* clean GaAs(110) surface with an adsorbed Nb_5 cluster, lowest-energy geometry found, no chemical reaction with the support: GGA-PBEsol (remark: the same calculation in r2SCAN+rVV10 missed its lab check; an atom lies within the surface; a much lower form counts as reacted only by a slightly stretched bond; a larger cell may hold a lower, longer shape; rests on an intact structure that is metastable against reacting with the surface) single-atom removal energy, referenced to an isolated adatom on the surface 2.16 eV
* Ag_3 supported on β-Si3N4 (10-10) with 4.5 NH2 per nm² and 4.5 NH per nm², lowest-energy geometry found, no chemical reaction with the support: GGA-PBEsol (remark: the same calculation in r2SCAN+rVV10 missed its lab check; may include a change of the surface itself) single-atom removal energy, referenced to an isolated adatom on the surface 1.11 eV
* 4-atom Al cluster on the hydroxylated m-HfO2 (-111) surface, with terminal and bridging OH coverages of 2.3 and 2.3 nm⁻², lowest-energy geometry found, no chemical reaction with the support: GGA-PBEsol (remark: the same calculation in r2SCAN+rVV10 missed its lab check; rests on an intact structure that is metastable against reacting with the surface) single-atom removal energy, referenced to an isolated adatom on the surface 0.91 eV, fragmentation energy into adsorbed clusters of 2 and 2 atoms 1.38 eV
* a 4-atom Co cluster on α-cristobalite SiO2(101) with 4.9 single silanols per nm², lowest form found, unreacted with the surface: rev-vdW-DF2 (remark: the same calculation in r2SCAN+rVV10 missed its lab check; may include a change of the surface itself; rests on an intact structure that is metastable against reacting with the surface) single-atom removal energy, referenced to an isolated adatom on the surface 2.83 eV
* Mg_5 cluster on hydroxylated α-Al2O3(0001) with 15.3 bridging OH groups per nm², lowest-energy geometry found, no chemical reaction with the support: GGA-PBEsol (remark: the same calculation in r2SCAN+rVV10 missed its lab check; may include a change of the surface itself) single-atom removal energy, referenced to an isolated adatom on the surface 0.49 eV
* rhenium cluster (n = 5) on a monolayer WS2 support, lowest-energy geometry found, no chemical reaction with the support: rev-vdW-DF2 (remark: the same calculation in r2SCAN+rVV10 missed its lab check; the intact adatom is only metastable; rests on an intact structure that is metastable against reacting with the surface) single-atom removal energy, referenced to an isolated adatom on the surface 4.43 eV